Calculated properties

compound, space group, case, theory, result
Li3Ca2IrO6, C2/m, 193Ir Mössbauer spectrum, r2SCAN, ΔEQ(Ir) 3.07 mm/s; zz component of the Ir electric-field-gradient tensor in its principal axis system 19.8 ×10²¹ V/m²; EFG asymmetry parameter η at the Ir site 0.23
monoclinic Co2Ir, C2/m, iridium-193 Mössbauer spectra, r2SCAN, ΔEQ(Ir) 0.58 mm/s; zz component of the Ir electric-field-gradient tensor in its principal axis system 3.44 ×10²¹ V/m²; EFG asymmetry parameter η at the Ir site 0.80
hexagonal Ca3Ag2AuIn3, P-62m, gold-197 Mössbauer spectra, r2SCAN, ΔEQ(Au) 0.21 mm/s; zz component of the Au electric-field-gradient tensor in its principal axis system 2.00 ×10²¹ V/m²; EFG asymmetry parameter η at the Au site 0.00
SrIrF6, C2/m, 193Ir Mössbauer spectrum, r2SCAN, ΔEQ(Ir) -6.15 mm/s; zz component of the Ir electric-field-gradient tensor in its principal axis system -39.8 ×10²¹ V/m²; EFG asymmetry parameter η at the Ir site 0.05
tetragonal Y2IrPtC, P4/mmm, iridium-193 Mössbauer spectra, r2SCAN, ΔEQ(Ir) -12.05 mm/s; zz component of the Ir electric-field-gradient tensor in its principal axis system -78.2 ×10²¹ V/m²; EFG asymmetry parameter η at the Ir site 0.00
Sr2AgAuBi2, P-6m2, 197Au Mössbauer spectrum, r²SCAN+rVV10, ΔEQ(Au) 3.01 mm/s; zz component of the Au electric-field-gradient tensor in its principal axis system 28.4 ×10²¹ V/m²; EFG asymmetry parameter η at the Au site 0.00
beta-IrSn4, -, iridium-193 Mössbauer spectra, r2SCAN, ΔEQ(Ir) 1.21 mm/s; zz component of the Ir electric-field-gradient tensor in its principal axis system 7.48 ×10²¹ V/m²; EFG asymmetry parameter η at the Ir site 0.56
trigonal NiAlIrO6, P-31c, iridium-193 Mössbauer spectra, r2SCAN, ΔEQ(Ir) 2.37 mm/s; zz component of the Ir electric-field-gradient tensor in its principal axis system 15.4 ×10²¹ V/m²; EFG asymmetry parameter η at the Ir site 0.00